{"formula": "In2 O5 P1(01-1)", "sg": "P-1", "case": "top layer O, then O and In, from the bulk band edges", "xc": "HSE06", "electron affinity (EA) [eV]": 4.5}
{"formula": "ordered ZnSn0.5Ge0.5P2(110)", "sg": "I-4", "case": "top layer ZnSnP2, then P, from the bulk band edges", "xc": "HSE06", "electron affinity (EA) [eV]": 3.7}
{"formula": "MgCr3O9", "sg": "Cc", "case": "(11-2) surface, ending in half a plane of O over MgO and CrO, from the bulk band edges", "xc": "HSE06", "electron affinity (EA) [eV]": 5.0}
{"formula": "As4 Ba4 Hf1(110)", "sg": "P4_2/nmc", "case": "top layer 2 Ba, then 2 As, from the bulk band edges", "xc": "HSE06", "electron affinity (EA) [eV]": 1.9}
{"formula": "Pb3O(OH)2I2", "sg": "C2/m", "case": "(001) surface, ending in I over Pb, from the bulk band edges", "xc": "r2SCAN", "electron affinity (EA) [eV]": 3.7}
{"formula": "zinc monosulfide(10-10)", "sg": "P3m1", "case": "top layer Zn3S3, then Zn3S3, from the bulk band edges", "xc": "HSE06", "electron affinity (EA) [eV]": 3.6, "lab value": "ZnS (zincblende, F-43m): electron affinity = 3.9 eV"}
{"formula": "La1 O8 P2 Sc1(01-12)", "sg": "P-3m1", "case": "top layer 2 O, then O, from the bulk band edges", "xc": "r2SCAN", "electron affinity (EA) [eV]": 3.5}
{"formula": "Rb2KBiF6", "sg": "Fm-3m", "case": "(100) surface, ending in F over 2 Rb, from the bulk band edges", "xc": "r2SCAN", "electron affinity (EA) [eV]": 0.7}